With MS2, we obtain for tetragonal ordered VCoSi₀.₅Ge₀.₅ in P-4m2, #115 (remark: doubtful: it includes the strain energy of another functional's geometry) an energy of mixing from VCoGe and VCoSi in the F-43m structure of 0.701 meV/atom.